First-principles data

| crystal | case | theory | remark | result |
|---|---|---|---|---|
| a-In–Ga–Zn–O with cation ratio In:Ga:Zn = 1:3:6 | O atom (bonded to 1 Ga and 3 Zn; to 1 Ga and 2 Zn without the defect; 3.31 Å from the defect) at an O vacancy (charge 0; the missing O was bonded to 1 Ga and 3 Zn; nearest metals Zn at 1.5 Å, Zn at 1.6 Å, Zn at 1.9 Å, Ga at 2.6 Å and Zn at 3.1 Å) | HSE06 on r2SCAN geometries | such values missed their lab check; a learned potential made the glass; includes a lasting rearrangement of the glass | quadrupole coupling C_Q of ¹⁷O 4.55 MHz |
| a-In–Ga–Zn–O with cation ratio In:Ga:Zn = 1:4:1 | O atom (bonded to 2 In and 2 Ga; 4.00 Å from the defect) at interstitial H (charge -1; as a hydroxyl; nearest metals Ga at 2.4 Å, Ga at 2.4 Å, Ga at 2.4 Å, Ga at 2.5 Å and Ga at 2.8 Å) | HSE06 on r2SCAN geometries | such values missed their lab check; a learned potential made the glass; it may ionize in a larger cell; metals trap two of the electrons, and in HSE06 such forms are almost never as stable as charge +1 | quadrupole coupling C_Q of ¹⁷O -2.78 MHz |
| amorphous In-Ga oxide (In:Ga = 3:1) | O atom (bonded to 4 In at 2.09 to 2.25 Å), defect-free, quenched sample 4 | LAK on r2SCAN geometries | such values missed their lab check; a learned potential made the glass | quadrupole coupling C_Q of ¹⁷O -2.92 MHz |
| a-In–Ga–Zn–O with cation ratio In:Ga:Zn = 1:1:4 | O atom (bonded to 1 In, 1 Ga and 1 Zn; 3.09 Å from the defect) at interstitial H (charge -1; as H on metal; nearest metals Zn at 1.7 Å, In at 2.0 Å, Zn at 2.4 Å, Zn at 3.1 Å and Ga at 3.3 Å) | LAK on r2SCAN geometries | such values missed their lab check; a learned potential made the glass; usually not the lowest form at this charge | quadrupole coupling C_Q of ¹⁷O 4.73 MHz |
| amorphous InGaZnO4 | O atom (bonded to 1 Ga and 2 Zn; 3.39 Å from the defect) at an O vacancy holding two H (charge +2; as one H on metal and a hydroxyl; the missing O was bonded to 1 Ga and 3 Zn; nearest metals Zn at 1.8 Å, Zn at 1.9 Å, Zn at 2.7 Å, Ga at 3.1 Å and In at 3.4 Å) | DFT (r2SCAN) | such values missed their lab check; a learned potential made the glass | quadrupole coupling C_Q of ¹⁷O 3.68 MHz; field-gradient asymmetry η 0.49 |
| a-In–Ga–Zn–O with cation ratio In:Ga:Zn = 3:1:1 | O atom (bonded to 3 In; 2.67 Å from the defect) at interstitial H (charge +1; as a hydroxyl; nearest metals In at 2.6 Å, In at 2.6 Å, In at 2.8 Å, In at 2.9 Å and In at 3.1 Å) | LAK on r2SCAN geometries | such values missed their lab check; a learned potential made the glass | quadrupole coupling C_Q of ¹⁷O 4.41 MHz |
| a-In–Ga–Zn–O with cation ratio In:Ga:Zn = 4:1:1 | O atom (bonded to 2 In and 1 Ga; 2.81 Å from the defect) at an O vacancy (charge 0; the missing O was bonded to 2 In and 2 Ga; nearest metals Ga at 1.5 Å, Ga at 1.7 Å, In at 2.3 Å, In at 2.4 Å and Ga at 3.4 Å) | LAK on r2SCAN geometries | such values missed their lab check; a learned potential made the glass; the structure isn't a minimum in HSE06 | quadrupole coupling C_Q of ¹⁷O 3.81 MHz |
| a-In–Ga–Zn–O with cation ratio In:Ga:Zn = 3:1:2 | O atom (bonded to 3 In at 2.03 to 2.08 Å), pristine structure from quench run 3 | DFT (r2SCAN) | such values missed their lab check; a learned potential made the glass | quadrupole coupling C_Q of ¹⁷O 4.84 MHz; field-gradient asymmetry η 0.41 |